ordered Sb$_{2}$Se$_{0.5}$Te$_{2.5}$ [No. 12] was studied in r2SCAN meta-GGA, where its mean Sb-site bond distance (CN = 6) equals 3.078 Å.